SrPt4Ge12 in Im-3 by BEEF-vdW => near-Fermi-level density of states (DOS, window half-width ≈ 0.4 eV) 0.507 states/eV per atom
monoclinic Au4Ti in #12, Co-for-Au substitution, 1 in every 24 substituted by PBEsol => near-Fermi-level density of states (DOS, window half-width ≈ 0.4 eV) 0.431 states/eV per atom
CsCl-type InPd, Ca-for-In substitution, 1 in every 16 substituted by r2SCAN+SOC => near-Fermi-level density of states (DOS, window half-width ≈ 0.4 eV) 0.335 states/eV per atom
Zr2TiNbN4 in P-6m2, neutral Zr-on-Nb antisite, 72-atom cell by r2SCAN => near-Fermi-level density of states (DOS, window half-width ≈ 0.4 eV) 0.358 states/eV per atom